DFT-r2SCAN predicts that ZrGa2Al6 [C2/m] has a Zr 4d partial density of states at the Fermi level per eV per Zr atom of 0.87, a Ga 4s partial density of states at the Fermi level per eV per Ga atom of 0.045, a Ga 4p partial density of states at the Fermi level per eV per Ga atom of 0.20 and an Al 3p partial density of states at the Fermi level per eV per Al atom of 0.19.
DFT-r2SCAN predicts that Ta2Ru5CuB2 [No. 127] has a Ta 5d partial density of states at the Fermi level per eV per Ta atom of 0.53, a Ru 4d partial density of states at the Fermi level per eV per Ru atom of 0.79, a Cu 3d partial density of states at the Fermi level per eV per Cu atom of 0.65 and a B 2p partial density of states at the Fermi level per eV per B atom of 0.093.
DFT-r2SCAN predicts that La2MgZn4Al3 [No. 115] has a La 5d partial density of states at the Fermi level per eV per La atom of 0.81, a La 4f partial density of states at the Fermi level per eV per La atom of 0.072, a Zn 3d partial density of states at the Fermi level per eV per Zn atom of 0.010 and an Al 3p partial density of states at the Fermi level per eV per Al atom of 0.30.
DFT-r2SCAN gives LaMg6Ga2 [No. 123] a La 5d partial density of states at the Fermi level per eV per La atom of 0.90, a La 4f partial density of states at the Fermi level per eV per La atom of 0.079, a Ga 4s partial density of states at the Fermi level per eV per Ga atom of 0.050 and a Ga 4p partial density of states at the Fermi level per eV per Ga atom of 0.34.
DFT-r2SCAN gives MgAg6Ga8 [No. 148] an Ag 4d partial density of states at the Fermi level per eV per Ag atom of 0.048, a Ga 4s partial density of states at the Fermi level per eV per Ga atom of 0.096 and a Ga 4p partial density of states at the Fermi level per eV per Ga atom of 0.30.
DFT-r2SCAN predicts that La2Pt4AuGe3 [P-4m2] has a La 5d partial density of states at the Fermi level per eV per La atom of 0.56, a La 4f partial density of states at the Fermi level per eV per La atom of 0.072, a Pt 5d partial density of states at the Fermi level per eV per Pt atom of 0.32, an Au 5d partial density of states at the Fermi level per eV per Au atom of 0.12, a Ge 4s partial density of states at the Fermi level per eV per Ge atom of 0.035 and a Ge 4p partial density of states at the Fermi level per eV per Ge atom of 0.44.
r²SCAN+rVV10 predicts that LaY2Te3 [No. 71] has a La 5d partial density of states at the Fermi level per eV per La atom of 1.08, a La 4f partial density of states at the Fermi level per eV per La atom of 0.23, an Y 4d partial density of states at the Fermi level per eV per Y atom of 0.88, a Te 5s partial density of states at the Fermi level per eV per Te atom of 0.009 and a Te 5p partial density of states at the Fermi level per eV per Te atom of 0.077.
DFT-r2SCAN predicts that Rh4Ge3Si [No. 6] has a Rh 4d partial density of states at the Fermi level per eV per Rh atom of 0.56, a Ge 4s partial density of states at the Fermi level per eV per Ge atom of 0.046, a Ge 4p partial density of states at the Fermi level per eV per Ge atom of 0.28 and a Si 3p partial density of states at the Fermi level per eV per Si atom of 0.24.
DFT-r2SCAN gives HfTiCN [No. 160] a Hf 5d partial density of states at the Fermi level per eV per Hf atom of 0.27, a Ti 3d partial density of states at the Fermi level per eV per Ti atom of 0.68, a C 2p partial density of states at the Fermi level per eV per C atom of 0.099 and a N 2p partial density of states at the Fermi level per eV per N atom of 0.12.
DFT-r2SCAN predicts that La2Cu3Sn6 [No. 63] has a La 5d partial density of states at the Fermi level per eV per La atom of 0.40, a La 4f partial density of states at the Fermi level per eV per La atom of 0.093, a Cu 3d partial density of states at the Fermi level per eV per Cu atom of 0.095, a Sn 5s partial density of states at the Fermi level per eV per Sn atom of 0.037 and a Sn 5p partial density of states at the Fermi level per eV per Sn atom of 0.26.
DFT-r2SCAN gives Mg6RhPd [No. 139] a Rh 4d partial density of states at the Fermi level per eV per Rh atom of 0.41 and a Pd 4d partial density of states at the Fermi level per eV per Pd atom of 0.15.
DFT-r2SCAN predicts that Ag6InBi [No. 187] has an Ag 4d partial density of states at the Fermi level per eV per Ag atom of 0.044, an In 5s partial density of states at the Fermi level per eV per In atom of 0.076, an In 5p partial density of states at the Fermi level per eV per In atom of 0.59, a Bi 6s partial density of states at the Fermi level per eV per Bi atom of 0.033 and a Bi 6p partial density of states at the Fermi level per eV per Bi atom of 0.53.
r²SCAN+rVV10 gives BaLa2O2 [I4/mmm] a Ba 5d partial density of states at the Fermi level per eV per Ba atom of 0.82, a La 5d partial density of states at the Fermi level per eV per La atom of 0.44, a La 4f partial density of states at the Fermi level per eV per La atom of 0.064 and an O 2p partial density of states at the Fermi level per eV per O atom of 0.026.
DFT-r2SCAN gives Y3IrAg2In3 [No. 189] an Y 4d partial density of states at the Fermi level per eV per Y atom of 0.94, an Ir 5d partial density of states at the Fermi level per eV per Ir atom of 0.58, an Ag 4d partial density of states at the Fermi level per eV per Ag atom of 0.052, an In 5s partial density of states at the Fermi level per eV per In atom of 0.021 and an In 5p partial density of states at the Fermi level per eV per In atom of 0.67.
DFT-r2SCAN gives CaMgPdGa2 [No. 44] a Ca 3d partial density of states at the Fermi level per eV per Ca atom of 0.54, a Pd 4d partial density of states at the Fermi level per eV per Pd atom of 0.22, a Ga 4s partial density of states at the Fermi level per eV per Ga atom of 0.057 and a Ga 4p partial density of states at the Fermi level per eV per Ga atom of 0.69.
DFT-r2SCAN predicts that Zn3Ta14S24 [No. 1] has a Zn 3d partial density of states at the Fermi level per eV per Zn atom of 0.001, a Ta 5d partial density of states at the Fermi level per eV per Ta atom of 0.10 and a S 3p partial density of states at the Fermi level per eV per S atom of 0.011.
DFT-r2SCAN predicts that TiRuP [P-62m] has a Ti 3d partial density of states at the Fermi level per eV per Ti atom of 1.51, a Ru 4d partial density of states at the Fermi level per eV per Ru atom of 0.83 and a P 3p partial density of states at the Fermi level per eV per P atom of 0.19.
DFT-r2SCAN predicts that La2Rh3Ga [R-3m] has a La 5d partial density of states at the Fermi level per eV per La atom of 0.33, a La 4f partial density of states at the Fermi level per eV per La atom of 0.055, a Rh 4d partial density of states at the Fermi level per eV per Rh atom of 0.28, a Ga 4s partial density of states at the Fermi level per eV per Ga atom of 0.009 and a Ga 4p partial density of states at the Fermi level per eV per Ga atom of 0.33.
DFT-r2SCAN gives Mg14FeZn [No. 187] a Fe 3d partial density of states at the Fermi level per eV per Fe atom of 1.53 and a Zn 3d partial density of states at the Fermi level per eV per Zn atom of 0.004.
DFT-r2SCAN predicts that Hf2NiPdCu2Al2 [No. 115] has a Hf 5d partial density of states at the Fermi level per eV per Hf atom of 0.64, a Ni 3d partial density of states at the Fermi level per eV per Ni atom of 0.44, a Pd 4d partial density of states at the Fermi level per eV per Pd atom of 0.17, a Cu 3d partial density of states at the Fermi level per eV per Cu atom of 0.13 and an Al 3p partial density of states at the Fermi level per eV per Al atom of 0.26.
DFT-r2SCAN gives Ba4AuSn [No. 15] a Ba 5d partial density of states at the Fermi level per eV per Ba atom of 0.72, an Au 5d partial density of states at the Fermi level per eV per Au atom of 0.033, a Sn 5s partial density of states at the Fermi level per eV per Sn atom of 0.024 and a Sn 5p partial density of states at the Fermi level per eV per Sn atom of 0.35.
r²SCAN+rVV10 predicts that SnIrSe4 [No. 12] has a Sn 5s partial density of states at the Fermi level per eV per Sn atom of 0.013, a Sn 5p partial density of states at the Fermi level per eV per Sn atom of 0.064, an Ir 5d partial density of states at the Fermi level per eV per Ir atom of 0.89 and a Se 4p partial density of states at the Fermi level per eV per Se atom of 0.68.
DFT-r2SCAN predicts that UMn4Al8 [I4/mmm] has a U 6d partial density of states at the Fermi level per eV per U atom of 0.43, a U 5f partial density of states at the Fermi level per eV per U atom of 0.95, a Mn 3d partial density of states at the Fermi level per eV per Mn atom of 0.61 and an Al 3p partial density of states at the Fermi level per eV per Al atom of 0.16.
DFT-r2SCAN gives Zr5Mn [No. 12] a Zr 4d partial density of states at the Fermi level per eV per Zr atom of 1.19 and a Mn 3d partial density of states at the Fermi level per eV per Mn atom of 0.91.
DFT-r2SCAN predicts that FeAl4 [No. 15] has a Fe 3d partial density of states at the Fermi level per eV per Fe atom of 0.68 and an Al 3p partial density of states at the Fermi level per eV per Al atom of 0.19.
DFT-r2SCAN predicts that Sr3CuZn2 [Pnma] has a Sr 4d partial density of states at the Fermi level per eV per Sr atom of 0.64, a Cu 3d partial density of states at the Fermi level per eV per Cu atom of 0.050 and a Zn 3d partial density of states at the Fermi level per eV per Zn atom of 0.004.
r²SCAN+rVV10 predicts that La4SnS3 [I4/mmm] has a La 5d partial density of states at the Fermi level per eV per La atom of 0.53, a La 4f partial density of states at the Fermi level per eV per La atom of 0.12, a Sn 5s partial density of states at the Fermi level per eV per Sn atom of 0.005, a Sn 5p partial density of states at the Fermi level per eV per Sn atom of 0.27 and a S 3p partial density of states at the Fermi level per eV per S atom of 0.043.
DFT-r2SCAN gives YZrRh [Pmmn] an Y 4d partial density of states at the Fermi level per eV per Y atom of 0.63, a Zr 4d partial density of states at the Fermi level per eV per Zr atom of 0.85 and a Rh 4d partial density of states at the Fermi level per eV per Rh atom of 0.32.
DFT-r2SCAN gives TiTa3C2As2 [No. 156] a Ti 3d partial density of states at the Fermi level per eV per Ti atom of 0.50, a Ta 5d partial density of states at the Fermi level per eV per Ta atom of 0.36, a C 2p partial density of states at the Fermi level per eV per C atom of 0.057, an As 4s partial density of states at the Fermi level per eV per As atom of 0.010 and an As 4p partial density of states at the Fermi level per eV per As atom of 0.10.
DFT-r2SCAN predicts that YNbB3 [P21/m] has an Y 4d partial density of states at the Fermi level per eV per Y atom of 0.44, a Nb 4d partial density of states at the Fermi level per eV per Nb atom of 0.42 and a B 2p partial density of states at the Fermi level per eV per B atom of 0.076.
r²SCAN+rVV10 predicts that CsTl4Sb2 [Cmmm] has a Tl 6s partial density of states at the Fermi level per eV per Tl atom of 0.071, a Tl 6p partial density of states at the Fermi level per eV per Tl atom of 0.29, a Sb 5s partial density of states at the Fermi level per eV per Sb atom of 0.035 and a Sb 5p partial density of states at the Fermi level per eV per Sb atom of 0.29.
DFT-r2SCAN gives PdPtBi2 [No. 164] a Pd 4d partial density of states at the Fermi level per eV per Pd atom of 0.38, a Pt 5d partial density of states at the Fermi level per eV per Pt atom of 0.37, a Bi 6s partial density of states at the Fermi level per eV per Bi atom of 0.055 and a Bi 6p partial density of states at the Fermi level per eV per Bi atom of 0.52.